Within r²SCAN+rVV10, Ce_Hf at the 180° domain wall on (100) in polar orthorhombic HfO2 (space group Pca2_1) (wall without tetragonal-mode reversal or polar-layer shift, one q = 0 defect per 51 Å² of wall, located at (0, 0, 0) in the non-polar parent cell) (remark: not checked against measurements; the fixed cell favours places midway through a step) is found to have a domain-wall binding energy of the defect (positive = bound) of 0.105 eV.
wurtzite AlN with Si on an Al site and C on an N site, paired, at the 180° domain wall on (21-30) (IDB* with kinks 2.5 u.c. apart, migration step = shift of the existing kinks, q = 0, r1 = (0.333, 0.667, 0), r2 = (-0.333, 0.333, 0) (fractional, nonpolar parent cell), A_wall = 82 Å² per defect) was studied in r²SCAN+rVV10 (remark: not checked against measurements), where its domain-wall binding energy of the defect (positive = bound) equals 0.069 eV and its abs(ΔE) between the two domains equals 0.000 eV.
Hf_Zr at the 180° domain wall on (010) in polar orthorhombic Hf0.5Zr0.5O2 (space group Pca2_1) (tetragonal mode flipped at the wall with zero polar-layer shift (local Pbca stacking), (001)-layered cations, defect charge 0, located at (0.5, 0, 0.5) of the nonpolar prototype cell, areal defect density 1/(53 Å²)) was studied in r²SCAN on r²SCAN+rVV10 geometries (remark: not checked against measurements), where its domain-wall binding energy of the defect (positive = bound) equals 0.004 eV and its abs(ΔE) between the two domains equals 0.000 eV.
gadolinium replacing hafnium paired with a vacancy of oxygen at the 180-degree domain wall on (010) in polar orthorhombic (Pca21) HfO2 (Pbca-type wall reversing the tetragonal pattern but keeping polar-layer registry, q = +1 complex involving a 3-coordinate O site, at (0, 0, 0) and (0.25, -0.25, 0.25) in the paraelectric parent cell, one per 53 Å² of wall) was studied in HSE06 on r²SCAN+rVV10 geometries (remark: not checked against measurements; uncorrected for its images' field, which can attract the wall), where its domain-wall binding energy of the defect (positive = bound) equals 0.038 eV and its abs(ΔE) between the two domains equals 0.000 eV.